First-principles data

* Cs2SbF7 [Fm-3m]: DFT-r2SCAN net magnetization 0.00 μ_B/atom
* KSnO2F [Pmma]: DFT-r2SCAN calculated density 5.04 g/cm³, cohesive energy Ec 4.29 eV per atom
* YbSnAs [P4/nmm]: DFT-PBEsol ΔHf -0.78 eV per atom
* YNi4In [F-43m]: DFT-r2SCAN net magnetization 0.00 μ_B/atom
* LiSbS2 [R-3m]: DFT-r2SCAN ΔHf -0.73 eV per atom
* MoO3 [Cm]: r²SCAN+D4 me* 0.85 m_e
* Sr2BrCl3 [Pn-3m]: r²SCAN+rVV10 static relative permittivity 7.7
* PrPd2Hg4Tl3 [I-4m2]: PBEsol, Reuss's bound at 300 K Reuss-averaged bulk modulus at 300 K (PBEsol) 63.1 GPa
* ScBe5 [P6/mmm]: DFT-PBEsol Allen–Dynes logarithmic average frequency 41.0 meV, twice the first moment of the Eliashberg function α²F(ω) 808 meV²
* SrCaPt [F-43m]: r²SCAN+rVV10 ΔHf -0.69 eV per atom
* KMo4S8 [P-1]: r²SCAN+rVV10 spin polarization of the current (negative for minority spin) 0.0 %, root-mean-square band velocity at EF 3.48 10⁵ m/s, minimum plasma energy ħω_p over all directions 0.10 eV, ρ × λ 82.3 10⁻¹⁶ Ω m², ρλ along the best axis 28.7 10⁻¹⁶ Ω m², max. plasma freq. 2.48 eV
* CaAg5P [I4/mmm]: DFT-r2SCAN ΔHf -0.32 eV per atom
* NaPaO3 [R3c]: r²SCAN, of the electrons alone, at long wavelengths n_max − n_min 0.027, real part of the refractive index 2.040
* PtCuAl4 [P4/mmm]: DFT-r2SCAN net magnetization 0.00 μ_B/atom
* Ca2PdSiI [R3m]: DFT-r2SCAN net magnetization 0.00 μ_B/atom
* GaSbO4 [P-421m]: DFT-HSE06 net magnetization 0.00 μ_B/atom